First-principles data

At the r2SCAN+rVV10 level, BeS(100) with a SiC₂N₄(100) overlayer, fit 2 shows an ideal work of separation (W_sep) of 1.67 J m-2, a shortest nearest-neighbor distance across the interface of 1.68 Å and an interface dipole Δ of 0.0997 eV. According to r2SCAN+rVV10, Nb₂GaC(0001) with a TaC(100) overlayer, fit 2 has an ideal work of separation (W_sep) of 3.91 J m-2, a shortest nearest-neighbor distance across the interface of 2.25 Å and a ΔΦ (TaC relative to Nb₂GaC) of -1.14 eV.